First-principles data

r2SCAN+U+rVV10 shifted to the HSE06 gap predicts that Sr2PbMnBr8 in P2/m has an absorption threshold for vertical transitions at α = 1 μm⁻¹ of 4.51 eV, a computed onset energy in excess of the band gap Eg of 0.24 eV, an absorption threshold for vertical transitions at α = 10 μm⁻¹ of 4.62 eV, an α at 589 nm (direct transitions only) of 0.00 per μm and an ideal solar cell efficiency η (thickness L = 0.5 μm, direct absorption) of 0.0 %.
r2SCAN+U predicts that MnRhIrO6 in P-31c has a saturation magnetization of 0.12 T and a spin polarisation at the Fermi level of 100 %.
DFT-r2SCAN gives HfTi2Rh3 in P4/mmm a Fermi-level density of states g(EF) in the presence of SOC of 0.73 per eV per atom and a cohesive energy with SOC of 6.00 eV atom⁻¹.
DFT-r2SCAN gives RuIr3Si2 in Pmc2_1 a ρλ along the worst axis of 22.8 ×10⁻¹⁶ Ω m².
DFT-r2SCAN gives Ni5Cu6Zn in Cmmm a formation energy from the elements of 0.05 eV atom⁻¹.
DFT-HSE06 predicts that BaSrAg2As2 in P-3m1 has a computed direct band gap of 0.58 eV, a computed band gap with SOC of 0.51 eV and a computed smallest same-k valence-to-conduction gap with SOC of 0.51 eV.
DFT-r2SCAN predicts that Mn3CP in Cmcm has a net magnetization of 0.00 μB per atom.
r2SCAN + SOC predicts that Rb4GaCl5 in I4 has a magnitude of the valence-band spin splitting of 0.00 meV and a CB spin splitting of 4 meV.
r2SCAN+rVV10 predicts that Rb3Ge2Br5Cl2 in I4/mmm has an atomic volume of 33.4 A^3/atom.
DFT-r2SCAN gives La3Cu2 in P4/mbm an abs. cross section per particle volume (small sphere in water, 400–700 nm) of 24 μm²/μm³ and an abs. cross section per particle volume (small sphere in water, 700–1350 nm) of 3.7 μm²/μm³.
DFT-r2SCAN predicts that Na2OsO5(O2) in P2_1 has a CBM effective mass of 9.50 mₑ.
DFT-r2SCAN gives NdAuSb in P6_3/mmc an average atomic basin volume of neodymium from Bader analysis of 20.9 Å^3, an average atomic basin volume of gold from Bader analysis of 25.5 Å^3 and an average atomic basin volume of antimony from Bader analysis of 31.4 Å^3.
DFT-r2SCAN predicts that NaB12CP in Ima2 has a CBM effective mass of 0.49 mₑ.
DFT-HSE06 gives NbCoSi in P4/nmm a computed bandgap of 0.00 eV.
r2SCAN+U gives La4MgMo2O12 in P-1 a dNN(Mo–O) of 1.87 Å, a dNN(Mg–O) of 2.08 Å and a dNN(La–O) of 2.36 Å.
r2SCAN+U gives CrGeO4 in Cmmm a computed bandgap of 0.00 eV.